Calculated properties

B/Pd(111) (single adatom) by transition-state theory on PBEsol (remark: the same calculation in r2SCAN+rVV10 missed its lab check on barriers) → single-path hopping rate in the most favorable direction at 25 °C 2.9e+06 s⁻¹, single-path hopping rate in the most favorable direction at 100 °C 6.2e+07 s⁻¹, single-path hopping rate in the most favorable direction at 250 °C 2e+09 s⁻¹, single-path hopping rate in the most favorable direction at 400 °C 1.4e+10 s⁻¹
CHOH(ads) on Ru(0001) at a preadsorbed 1,5-COD coverage of 1.3 nm⁻², 1.59 nm² cell, cod: 1,5-cyclooctadiene by optB88-vdW//rev-vdW-DF2 (remark: the same calculation in rev-vdW-DF2 missed its lab check on clean surfaces; an adsorbed state may be short-lived; the clean surface's cell may differ in width) → change in adsorption energy relative to the clean surface (positive = weaker binding) 0.22 eV
gaseous BCl2(OtBu), name: (tert-butoxy)dichloroborane by binary-encounter-Bethe (BEB) theory on Hartree-Fock orbitals with an ωB97M-V threshold (remark: this method missed its lab check) → maximum total EI cross section 18.7 Å²
gaseous HfI, name: hafnium monoiodide by G0W0@ωB97X-D3(BJ)//ωB97X-D3(BJ) (remark: not checked against measurements) → ionisation energy of occupied level 1, counted from the highest, degenerate levels grouped 6.8 eV, ionisation energy of occupied level 2, counted from the highest, degenerate levels grouped 6.9 eV, ionisation energy of occupied level 3, counted from the highest, degenerate levels grouped 7.5 eV, ionisation energy of occupied level 4, counted from the highest, degenerate levels grouped 10.2 eV, ionisation energy of occupied level 5, counted from the highest, degenerate levels grouped 11.4 eV, ionisation energy of occupied level 6, counted from the highest, degenerate levels grouped 20.8 eV